Simulation summary

Task: estimate the r2SCAN result for the (11-1) facet of Ba4ErRu3O12 [Cm, monoclinic] (BaO3 termination above Ru, from the bulk band edges) (remark: 4f levels left out).
Answer: VBM depth below vacuum 3.81 eV

Task: estimate the HSE06 result for the (01-12) surface of BaNi4O8 [R-3m] (ending in 2 O over BaNi2, from the bulk band edges).
Answer: VBM depth below vacuum 5.26 eV

Q: What does r2SCAN+rVV10 give for the (011) facet of Sb4Se3S3 [Pmc21, orthorhombic] (S termination above Se, from the bulk band edges)?
A: The VBM depth below vacuum is 5.89 eV.

Q: What does r2SCAN give for the (10-14) facet of AgBiS2 [R-3m, rhombohedral] (AgBiS2 termination above AgBiS2, from the bulk band edges)?
A: The VBM depth below vacuum is 4.48 eV.

Task: estimate the r2SCAN result for the (01-12) surface of Zn2SeS [P3m1] (ending in half a plane of Zn over Se, from the bulk band edges).
Answer: VBM depth below vacuum 6.07 eV

Q: What does r2SCAN+U give for the (001) surface of Ga2AlVO6 [C2/c] (ending in O over 2 O, from the bulk band edges)?
A: The VBM depth below vacuum is 5.98 eV.

Task: estimate the r2SCAN+U result for the (001) facet of MgV4O10 [P-1, triclinic] (a half-occupied layer of Mg termination above O, from the bulk band edges).
Answer: VBM depth below vacuum 5.97 eV

Task: estimate the HSE06 result for the (10-10) facet of Fe2(SeO3)3 [P63/m, hexagonal] (O termination above Se and 2 O, from the bulk band edges).
Answer: VBM depth below vacuum 8.42 eV

Q: What does HSE06 give for the (101) facet of CuIrSiS4 [Imma, orthorhombic] (Cu termination above 3 S, from the bulk band edges)?
A: The VBM depth below vacuum is 6.57 eV.

Q: What does HSE06 give for the (11-3) facet of Y2CoCrO6 [P21/c, monoclinic] (3 O termination above O, from the bulk band edges)?
A: The VBM depth below vacuum is 6.81 eV.

Q: What does r2SCAN give for the (001) facet of Mg2SnSiP4 [I-4, tetragonal] (a half-occupied layer of MgSn termination above 2 P, from the bulk band edges)?
A: The VBM depth below vacuum is 5.77 eV.

Task: estimate the HSE06 result for the (010) facet of BaZn(CN2)2 [Pbca, orthorhombic] (N termination above Ba, from the bulk band edges).
Answer: VBM depth below vacuum 5.27 eV

Q: What does r2SCAN+rVV10 give for the (010) facet of BaMnS2 [Cmcm, orthorhombic] (S termination above Ba, from the bulk band edges)?
A: The VBM depth below vacuum is 5.44 eV.

Task: estimate the r2SCAN result for the (10-10) facet of La3AgGeS7 [P63, hexagonal] (a half-occupied layer of Ag termination above S, from the bulk band edges).
Answer: VBM depth below vacuum 5.10 eV

Q: What does HSE06 give for the (10-11) facet of Ca3Cu2Zn2P4 [P-3m1, trigonal] (Ca (out of CaP) termination above Cu, P (out of CaP) and P, from the bulk band edges)?
A: The VBM depth below vacuum is 2.33 eV.

Q: What does r2SCAN+rVV10 give for the (010) facet of Ge5Te4S [Imm2, orthorhombic] (GeS termination above Ge, from the bulk band edges)?
A: The VBM depth below vacuum is 4.27 eV.

Q: What does HSE06 give for the (010) facet of Ag2HgGeSe2S2 [Fmm2, orthorhombic] (a half-occupied layer of Ag termination above Se, from the bulk band edges)?
A: The VBM depth below vacuum is 6.45 eV.

Task: estimate the HSE06 result for the (100) facet of SrGe(PO4)2 [C2/m, monoclinic] (O termination above O and P, from the bulk band edges).
Answer: VBM depth below vacuum 10.42 eV

Q: What does HSE06 give for the (010) facet of SnGeS3 [P21/c, monoclinic] (S termination above Sn, from the bulk band edges)?
A: The VBM depth below vacuum is 5.89 eV.

Task: estimate the HSE06 result for the (110) facet of Bi6Cr2O15 [Ccc2, orthorhombic] (O termination above Cr, O, O, O, Bi, O and Bi, from the bulk band edges).
Answer: VBM depth below vacuum 8.62 eV

Q: What does HSE06 give for the (102) facet of Ba2CuF6 [I4/mmm, tetragonal] (a half-occupied layer of F termination above Ba, from the bulk band edges)?
A: The VBM depth below vacuum is 7.03 eV.

Task: estimate the HSE06 result for the (001) facet of BaSrCu2O4 [Amm2, orthorhombic] (O termination above Sr, from the bulk band edges).
Answer: VBM depth below vacuum 4.47 eV

Task: estimate the r2SCAN+rVV10 result for the (112) facet of Ni2P2Se3S3 [P1, triclinic] (S (out of PS) termination above Se, Ni, P (out of PS) and S, from the bulk band edges).
Answer: VBM depth below vacuum 5.90 eV

Q: What does HSE06 give for the (010) surface of Zr3(AsO4)4(O2)2 [P-1] (ending in O over O and O, from the bulk band edges)?
A: The VBM depth below vacuum is 9.58 eV.